Calculated properties

[r²SCAN with half a core hole] amorphous phase of In-Ga-Zn-O with 1:3:2 cation stoichiometry, O atom (neighbours Zn at 1.91 Å (which has 4 O), Zn at 1.94 Å (4 O), Zn at 1.97 Å (4 O), Zn at 2.01 Å (5 O)), undefected host, quenched structure no. 5, broadening width 1 eV, energies corrected to reproduce the experimental peak in ZnO (remark: not checked against measurements; a learned potential made the glass): peak cross-section of the O K-edge absorption (1st of 4 peaks) = 0.87 Mb, peak cross-section of the O K-edge absorption (2nd of 4 peaks) = 1.10 Mb, peak cross-section of the O K-edge absorption (3rd of 4 peaks) = 0.71 Mb, peak cross-section of the O K-edge absorption (4th of 4 peaks) = 0.77 Mb
[PBEsol on r²SCAN+rVV10 geometries] slab model of the monoclinic ZrO2 (111) surface (P21/c, free-standing, 6 cation layers), Sr-doped in the top cation layer, 1 Sr on Zr sites and 1 oxygen vacancy per 49 Å², unpassivated (remark: the same calculation in r2SCAN+rVV10 missed its lab check): segregation energy from the film's middle (negative if favorable) = -1.822 eV per Sr
[rev-vdW-DF2] atomic H adsorbed on Si-terminated MnP-type RhSi(011) (axes b < a < c) precovered with 10.1 Si per nm², periodic surface cell of 1.58 square nanometres (remark: the surface itself rearranges; the search may have missed a lower arrangement of the layer): net Bader charge on the adsorbate = -0.62 e, work function change on adsorption = -0.03 eV, highest harmonic wavenumber of the adsorbate = 2083 cm-1
[r²SCAN ΔSCF on r²SCAN+rVV10 geometries] hydroxylated hexagonal La2O3(0001), with 10.0 OH per nm², surface O atom (bonded to 5 La; 3.3 Å below the adsorbate-free surface's top heavy atom) beside reacted F2 (split into 2 × F (on La)), coverage 0.83 per nm² (remark: its lab check passed, but had no case like this; one of several forms of this termination; the surface is metastable, as it has a lower form; the substrate's O line converged slowly; other products may be lower; a little less sure, as it converged slowly): core-level O 1s binding-energy shift (relative to the substrate's own line) = -0.22 eV, final-state (screening) part of the O 1s shift (relative to the substrate's own line) = -0.15 eV
[DFT (r2SCAN)] amorphous phase of In-Ga-Zn-O with 1:1:2 cation stoichiometry, Zn atom (bonded to 4 O; 3.40 Å from the defect) at an O vacancy with one H 2.1 Å away (charge -1; as H on metal; the missing O was bonded to 1 Ga and 3 Zn; the metals nearest to the vacant site are Ga at 1.5 Å, Zn at 1.7 Å, Zn at 1.8 Å, Zn at 2.0 Å and Zn at 3.3 Å) (remark: not checked against measurements; a learned potential made the glass; it may ionize in a larger cell; metals trap two of the electrons, and in HSE06 such forms are almost never as stable as charge +1; without the cell's charged background, about 0.2 eV higher per unit of positive charge; with the core hole its sign may differ): initial-state Zn 1s binding-energy shift (relative to its element's mean in the defect-free film) = 0.07 eV, initial-state Zn 1s binding-energy shift (relative to the same atom without the defect) = 0.12 eV
[B3LYP-D4/C-PCM] second transition state in the aqueous cleavage of the Ge-O bond of Ge(OH)3-OSiH3 (a cluster model of SiGe's oxide) by acid hydrolysis with H3O⁺, 6 further explicit waters, etchant at 1 mol/L, associative path; at this point: 2 H transfers: Ge-O distance (bond to the leaving group) = 1.937 Å, magnitude of the imaginary frequency = 618 cm-1
[PBE0-D3(BJ)/SMD//B3LYP-D4] Si-N bond breaking in silicon nitride (modeled by the cluster Si(NH2)F2-N(SiH3)2) by an aqueous etchant of HF plus H3PO4, with 3 extra water molecules treated explicitly, 1 mol L⁻¹ preassembled etchant, via an associative pathway (remark: this method missed its lab check; another of the molecules may react from a side branch more easily; rough, as its top isn't a saddle; ωB97M-V's Si-N barriers are far below those from measured etch rates): Gibbs energy barrier at 25 °C (largest rise from the reactants or any minimum reached first) = 27.7 kJ/mol, log10 of the Eyring rate per bond in s⁻¹ (25 °C, 1 mol/L of preassociated etchant) = 7.9
[B3LYP-D4/C-PCM] TS1 structure for attack of HF on Si(GeH3)(SiH3)(OH)-GeH3 (a molecular model of SiGe) leading to Si–Ge cleavage in water, 3 further explicit waters, etchant at 1 mol/L, associative path; at this point: Si-F forms and 2 H transfers: Si-Ge distance (bond to the leaving group) = 2.404 Å, magnitude of the imaginary frequency = 242 cm-1, Si-F distance (forming bond) = 1.912 Å, angle between the forming bond and the bond to the leaving group = 90 degrees